Computed values

[DFT-HSE06] ordered Sn₀.₅Ge₀.₅S₀.₅Se₀.₅ (Pmn2₁): computed VBM–CBM gap = 1.4 eV
[DFT (LDA)] Lu3Zr (Pm-3m): computed VBM–CBM gap = 0.0 eV
[DFT-HSE06] ordered La₂Ti₂Si₀.₅Ge₀.₅O₉ (Cm): V/N = 13 Å³/atom
[DFT (LDA)] ZrCuGe (P-62m): density of states N(E) averaged over approximately E_F ± 0.2 eV = 0.593 states/eV per atom
[r2SCAN+rVV10] Zn₃PbSeTe₃ (Pmm2): V/N = 31 Å³/atom
[DFT-HSE06] intermetallic LiTiZnGa (Pmmm): lowest zone-centre optic mode frequency (negative when imaginary) = 72.49 1/cm
[DFT-PBEsol] Cu2Zn4AlSi (P-6m2): bulk modulus B = 104 GPa
[DFT-PBEsol] PbZn₂GeP₄ (I4̄): speed of sound (longitudinal, polycrystalline) = 4.977 km/s, transverse elastic wave velocity in the polycrystal = 2.825 km/s, Debye temperature Θ_D from the average sound velocity = 336.2 K
[DFT-r2SCAN] MgSiSb₂ (Pna2₁): static ε_r = 12
[DFT-r2SCAN] intermetallic NbV₃Au₄Al₄ (C2/m) (remark: not the ground state): net magnetic moment μ = 0.6 μB per atom
[DFT-HSE06] ScSb₃Ga₄O₁₂ (P2): E_form = -1.8 eV atom⁻¹
[r2SCAN+D3(BJ)] Sn₂Ti₃S₅Se₅ (P3m1), under 2 GPa: V/N = 21 Å³/atom
[GAM] InGa3AlSb5 (R3m), -2% biaxial strain in the (0001) plane: strain energy = 8.086 meV/atom, average in-plane normal stress (+ tensile, − compressive) = -1.937 GPa
[vdW-DF3-opt1] LiIBr₂ (P6₃/mmc) (remark: without LO-TO splitting): highest optical phonon frequency at Γ = 265 1/cm
[DFT-HSE06] zinc silicide Zn₃Si (P6₃/mmc), lattice fixed to that of Cu₃Si: density of states N(E) averaged over approximately E_F ± 0.2 eV = 0.278 states/eV per atom
[PET-MAD-S 1.6 (machine-learned potential)] ordered In₀.₆Ga₀.₂Al₀.₂N (R3m): bulk modulus B = 156 GPa
[DFT-PBEsol] ScSbF₆ (C2/m) (remark: without LO-TO splitting): highest optical phonon frequency at Γ = 580 1/cm
[DFT-HSE06] MoRhCu4 (F-43m): V/N = 12 Å³/atom
[DFT-r2SCAN] AuSn2 (R-3m), +0.75% shear strain between [11-20] and [0001]: lowest zone-centre optic mode frequency (negative when imaginary) = 88.93 1/cm
[r2SCAN+D3(BJ)] Hf3Zr2S6Se4 (P3m1): E_form = -1.8 eV atom⁻¹
[DFT-PBEsol] manganese platinum chloride MnPtCl₆ (R3̄) (remark: doubtful: two programs disagree under PBEsol): maximum site-projected spin moment = 4.106 μ_B
[DFT-r2SCAN] FePtCoNi5 (P4/mmm): lowest zone-centre optic mode frequency (negative when imaginary) = 119.1 1/cm
[DFT (LDA)] PbSiGe₂ (C2/m), lattice fixed to that of SnSiGe₂ (remark: without LO-TO splitting): highest optical phonon frequency at Γ = 396 1/cm
[DFT-r2SCAN] MoPtNi2 (Pmm2): density of states N(E) averaged over approximately E_F ± 0.2 eV = 0.768 states/eV per atom, ⟨v_F⟩ = 3.730 10⁵ m/s, direction-averaged Drude plasma frequency = 5.252 eV, direction-averaged ρλ = 8.411 10⁻¹⁶ Ω m², relative energy E_rel (reference: I4̄m2 structure) = 58.34 meV/atom